Simulation summary

[ωB97M-V/SMD//B3LYP-D4] the aqueous oxidation of the Ge-Si bond of Ge(SiH3)3-SiH3 (a cluster model of SiGe) by H2O2 with NH3, 3 further explicit waters, etchant at 1 mol/L, its parts already together, multistep oxidation (remark: this method missed its lab check; ωB97M-V's barriers for Ge and SiGe are far above those from measured etch rates): Gibbs energy barrier at 25 °C (largest rise from the reactants or any minimum reached first) = 63.9 kJ/mol, log10 of the Eyring rate per bond in s⁻¹ (25 °C, 1 mol/L of preassociated etchant) = 1.6
[LC-ωPBE-D3(BJ)/SMD//B3LYP-D4] aqueous-phase scission of the germanium–oxygen bond in Ge(OH)F2-OGe(OH)3 (a molecular model for GeO2) by the HF2⁻ ion, extra explicit waters: 3, etchant: 1 M, mechanism: associative, path: alternative to the lowest found (remark: this method missed its lab check): Gibbs energy barrier at 25 °C (largest rise from the reactants or any minimum reached first) = 38.2 kJ/mol
[PBE0-D3(BJ)/SMD//B3LYP-D4] silicon nitride wet-etch step in which aqueous H3O⁺ breaks the Si-N bond of the model cluster SiF3-NHSi(OH)3 by acid hydrolysis, extra explicit waters: 3, etchant: 1 M, mechanism: associative, path: alternative to the lowest found (remark: this method missed its lab check; ωB97M-V's Si-N barriers are far below those from measured etch rates): Gibbs energy barrier at 25 °C (largest rise from the reactants or any minimum reached first) = 54.8 kJ/mol
[LC-ωPBE-D3(BJ)/SMD//B3LYP-D4] wet-etch step in which aqueous H2O2 breaks the Hf-O bond of the HfO2 cluster model Hf(OH)2F-OHf(OH)3 while keeping its own O-O bond, 1 M etchant, 3 extra explicit solvent waters, competing path to the lowest found, bond from metal to incoming group forms first (remark: this method missed its lab check; the metal has fewer neighbors than in many solids, so may react far more easily than its film; the metal may hold too few waters; ωB97M-V's barriers on metals are below measured ones; forms with a further bridge, which can be much lower, were left out): Gibbs energy barrier at 25 °C (largest rise from the reactants or any minimum reached first) = 69.2 kJ/mol